* potassium fluorogermanate (P-3m1), H interstitial defect: HSE06 (+/-) CTL above the VBM 6.34 eV, (+/-) CTL below the CBM 2.40 eV
* TiSn9O20 (C2/m), interstitial Ti: HSE06 (4+/3+) CTL above the VBM 2.32 eV, (4+/3+) CTL below the CBM 0.95 eV
* BaZn(BO3)F (P-6), Li dopant on a Zn site: HSE06 (remark: further charges may be stable) acceptor ionization energy (0/-) 0.81 eV, (0/-) CTL below the CBM 4.67 eV
* cesium tetrathioarsenate (Pnma), F dopant on a S site, 4c site (0.21, 0.25, 0.75): r2SCAN+rVV10 with HSE06 band edges (remark: further charges may be stable) zero-phonon line (ZPL) for electron capture at q = 0 1.75 eV, E_rel (e⁻ capture at q = 0) 0.98 eV, ⟨ħω⟩ (e⁻ capture, initial q = 0) 33 meV, lower-bound Huang-Rhys factor for capture of an electron by the defect with charge 0 29.7, classical barrier for electron capture by multiphonon emission at a center of charge 0 0.15 eV, peak photon energy emitted if electron capture by the 0 charge state is radiative 0.76 eV